First-principles data

Compound; Case; Theory; Result
gaseous Ge(OH)(hfac); name: (hexafluoroacetylacetonato)(hydroxo)germanium; ωB97X-D3(BJ); "shortest Ge–O bond length (central atom to ligand) 1.799 Å; maximum centre-to-ligand Ge–O distance 2.007 Å; smallest ∠(O–Ge–O) 86 °; maximum bond angle θ(O-Ge-O) 90 °"
gaseous GeO(OH)⁻; singlet, anion of: hydroxooxogermanium; ωB97X-D3(BJ); "shortest Ge–O bond length (central atom to ligand) 1.684 Å; maximum centre-to-ligand Ge–O distance 1.876 Å; angle subtended at Ge by two O atoms 103 °"